Computed values

1. In2GaP2As (Imm2), (010) surface, 6.1 Å film: DFT-PBE E_vac − E_CBM 4.46 eV
2. (110) ordered InP0.5As0.5 surface (No. 122), 4.2 Å thick: HSE06@PBE E_vac − E_CBM 3.34 eV
3. Al6C3SeS2, film with its surfaces parallel to the (10-10) planes, ~10 Å slab cut parallel to the {11-20} planes of the hexagonal parent structure: DFT-PBEsol E_vac − E_CBM 3.29 eV
4. SnPbO2 (No. 99), 2D form, 1-layer: rev-vdW-DF2 (remark: doubtful) E_vac − E_CBM 3.40 eV
5. In4AlP4Sb (I-4), (100) surface, 18.7 Å film: DFT-PBEsol E_vac − E_CBM 3.64 eV
6. NbS2Cl2 (No. 12), 2D form, 1-layer: DFT (LDA) E_vac − E_CBM 4.26 eV
7. (010) Sn2Ge2C surface (No. 8), 3.9 Å thick: DFT-PBE E_vac − E_CBM 3.93 eV
8. (010) TiGeO4 surface (No. 65), 12.9 Å thick: DFT (LDA) E_vac − E_CBM 6.81 eV
9. BiSbSeTe2 (No. 160), 2D form, number of layers: 2: HSE06@PBE (remark: doubtful) E_vac − E_CBM 4.03 eV
10. (110) zinc-blende AlAs surface (No. 216), 6.0 Å thick: DFT-r2SCAN E_vac − E_CBM 4.96 eV [measured: AlAs (F-43m): electron affinity = 3.5 eV (300 K)]
11. (100) ordered Ga0.5Al0.5As surface (No. 5), 20.3 Å thick: PBE0@PBE E_vac − E_CBM 3.60 eV
12. BN (No. 42), 2D form, 1-layer: DFT (LDA) E_vac − E_CBM 1.58 eV [measured: BN (cubic, F-43m): electron affinity = -0.3 eV]